Calculated properties

Zr₄Ge₃Si₅ [Amm2, no. 38] / r2SCAN meta-GGA / net magnetization 0.0 μ_B/atom
Na₆Nb₅SbF₃₆ [P1, no. 1] / DD-RSH-CAM / computed electronic band gap from the dielectric-dependent range-separated hybrid DD-RSH-CAM 12.09 eV
Ag₂HgSiTe₄ [I4̄, no. 82], interstitial H / r²SCAN+rVV10, against HSE06's band edges / donor level below the CBM 0.65 eV / acceptor transition level relative to the valence band maximum 0.51 eV / depth ΔE of the deepest defect level from the closer of Ec and Ev 0.51 eV / formation energy of interstitial H⁺ with the Fermi level at the valence band maximum 1.04 eV
Zn₃Se₂S [Imm2, no. 44] / DD-r²SCANH with spin-orbit coupling / computed band-gap energy 3.1 eV
Ga₁₅Al₁₆Ge₂As₃₁(011̄2) surface [R3m, no. 160] / r2SCAN meta-GGA (remark: may be polar) / E_surf 1.0 J/m^2
BAsO3 [P213] / r2SCAN meta-GGA / mass per unit volume 1.98 g/cm^3 / decomposition energy (negative if stable) 14 meV atom⁻¹ / crystal binding energy relative to isolated atoms 5.41 eV atom⁻¹
HoY₃Ti₄O₁₄ [C2/c, no. 15], ion: O, by: vacancy, directions: 3 / r²SCAN (on a learned potential's structures, which DFT didn't relax again where its forces were small, with any size correction from that potential's own relaxations) (remark: here with no correction for the supercell's size) / 3D O vacancy migration barrier 0.42 eV
Ge₁₁Si₆ [Imm2, no. 44] / HSE06 hybrid DFT / net magnetization 0.0 μ_B/atom